{"formula": "Bi3AlO6", "sg": "Cmc2_1", "xc": "r2SCANh", "net moment [μB per atom]": 0.00}
{"formula": "Co2AlGe2", "sg": "P-3m1", "xc": "r2SCAN+rVV10", "least Grüneisen parameter of a zone-centre line above 50 cm⁻¹": 1.27, "highest zone-centre line's Grüneisen parameter": 1.63, "highest Raman-active line's slope with pressure [cm⁻¹ per GPa]": 3.64, "highest zone-centre line's slope with pressure [cm⁻¹ per GPa]": 3.57, "highest vibration at Γ, without the longitudinal shift [cm⁻¹]": 376, "bulk modulus under hydrostatic pressure [GPa]": 172}
{"formula": "cubic K3Bi", "sg": "Fm-3m", "xc": "r2SCAN+rVV10", "net moment [μB per atom]": 0.00}
{"formula": "Te4S", "sg": "C2", "case": "(1 0 -2) facet", "xc": "r2SCAN+rVV10", "surface energy [J/m²]": 0.21}